Calculated properties

At the DFT-r2SCAN level, Pt hopping between interstitial positions in aluminum oxide in C2/m (θ-phase, neutral) shows an E_m along [0 1 0] of 0.94 eV, a two-dimensional migration barrier ΔE_m in the (2 0 -1) plane (upper limit) of 3.02 eV and an upper limit of the migration energy for three-dimensional diffusion of 3.46 eV.
According to r²SCAN+rVV10 with HSE06 band edges, Te vacancy in Ge3TeSe2 in P3m1 (in the growth that favours it most) (remark: further charges may be stable) has a defect formation energy E^f for a mid-gap Fermi level of 0.76 eV.
At the DFT-HSE06 level, the (210) face of BiTeO3I in P2_1/c (top layer TeO (out of BiTeO2), then half a layer of O, Te, half a layer of I, O, half a layer of O, half a layer of I, half a layer of O, BiO (out of BiTeO2) and Bi, from the bulk band edges) shows a CBM depth below vacuum of 3.08 eV.
At the DFT-HSE06 level, the (111) surface of LaNiBi in F-43m (ending in Bi over Ni, from the bulk band edges) shows an E_vac − E_VBM of 4.97 eV.
At the DFT-r2SCAN level, the (001) face of Ga2Zn3CdAg2S8 in P1 (top layer AgGaS2, then S and, on the other side, top layer S, then 2 Zn) shows an average surface formation energy of 0.44 J/m² and an azimuthally averaged mean surface stress (tensile > 0) of 0.2 N/m.
At the DFT-r2SCAN level, the (112) face of Zn4Th in I4/mmm (top layer Zn, then ThZn2) shows a scalar surface stress ½ Tr f (positive if tensile) of 1.2 N/m.
According to DFT-r2SCAN, the (213) face of yttrium thiophosphate in I4_1/acd (top layer S (out of PS), then 2 S (out of Y2S2), S, 2 S, 2 Y (out of Y2S2), P (out of PS) and P3S3) has an occupied surface-state level above the bulk VBM of 0.17 eV and a scalar surface stress ½ Tr f (positive if tensile) of 0.0 N/m.
According to r²SCAN with HSE06 band edges, a B_Si center in Ag10Si4O13 in P-1 (Wyckoff site 2i, x = 0.22, y = 0.58, z = 0.75) (remark: further charges may be stable) has an unpaired electron count at charge 0 of 1 and an unpaired electron count at charge -1 of 0.00.
At the DFT-r2SCAN level, the (100) surface of rutile VO2 in P42/mnm (ending in O over V) shows an electron work function of 5.97 eV. Experimentally, VO2 (P21/c) has a work function of 4.81 eV.
At the DFT-r2SCAN level, the (100) face of OsSbS in P2_1/c (top layer Sb, then Os) shows an outward relaxation of surface Sb atoms relative to the slab center of 0.00 Å.
At the r²SCAN with HSE06 band edges level, a Co_Zr center in tetragonal zirconium dioxide (growth conditions giving the lowest defect formation energy) (remark: further charges may be stable) shows a defect formation energy E^f for a mid-gap Fermi level of 0.97 eV.
At the DFT-r2SCAN level, the (001) surface of La11Y5O24 in C2 (ending in LaO2 over La2O and, on the other side, ending in LaO2 over Y2O2, LaO2 and LaO2) shows an average surface formation energy of 0.97 J/m², an offset of the empty surface band minimum below the bulk CBM of 0.29 eV and an azimuthally averaged mean surface stress (tensile > 0) of 0.3 N/m.